Calculated properties

formula	symmetry	case	theory	remark	result
Ca+Si co-substituted AlN in the zinc blende structure (cation site fractions: Ca 16.7%, Si 16.7%)	-	stress-free, one quasi-random Al32Ca8Si8N48 cell	GGA-PBEsol	not checked against measurements	unit-cell parameter a 4.474 Å
Ba-doped SrTiO₃ perovskite (4 Ba replacing Sr per 8 f.u.)	-	one quasi-random cell, (001) film at -3% biaxial strain, space group P42mc, pseudocubic axes a ≤ b	GGA-PBEsol	not checked against measurements; for one orientation of the dopants	cell parameter a 3.823 Å; b lattice parameter 3.823 Å; cell length c 4.159 Å; volume per formula unit 60.78 Å^3; mean interoctahedral B–X–B bond angle 168.8 deg
polar orthorhombic (Pca21) HfO2 with Ce on 6.25% of the cation sites	-	(111) film at -2% biaxial strain, one quasi-random Hf30Ce2O64 cell	r²SCAN+rVV10	not checked against measurements	unit-cell parameter a 5.200 Å; unit-cell parameter b 5.014 Å; c-axis length 5.047 Å
YMgZn	P6̄2m, #189	-	r²SCAN	-	a-axis lattice constant 7.556 Å; unit cell dimension c 4.119 Å